DFT results

Sn2GeSeTe2(11-20) surface (space group P3m1, no. 156), film thickness 8.5 Å by TPSS -> EA 3.92 eV